First-principles data

## HgZnSe2 (mercury zinc selenide) (space group Pmn21, #31)
PBEsol results
remark: without LO-TO splitting
highest zone-center phonon frequency: 214 cm⁻¹

## Ga6NP5 (space group Pmm2)
r2SCAN+D3(BJ)-ATM results
mean electron effective mass: 0.15 electron masses